Compound  Symmetry  Functional  Result
SnNiLa2O6  R-3  r2SCAN+U  in-plane (ab) electron effective mass 2.5 m0; c-axis electron effective mass 2.4 m0
NpGaYO6  P-31c  r2SCAN meta-GGA  in-plane (ab) electron effective mass 9.7 m0; c-axis electron effective mass 42 m0
C12H6N18ORb2  C2/c  r2SCAN+rVV10  effective mass of electrons in the [10−1] direction 12 m0; electron effective mass me* at 5° to [101] 15 m0; electron effective mass along the b axis 42 m0
AlRb3Se3  C2/m  r2SCAN+rVV10  electron effective mass me* at 7° to [101] 0.29 m0; electron effective mass along the b axis 0.32 m0; effective mass of electrons in the [10−1] direction 0.32 m0